Computed values

HCOO adsorbed on the Ir(111) surface precovered with 7.8 × 10^14 CO/cm², surface cell area 1.03 nm² / rev-vdW-DF2 / shortest bond from adsorbate O to surface Ir 2.12 Å / O-C bond length within the adsorbate 1.27 Å / C-H bond length within the adsorbate 1.10 Å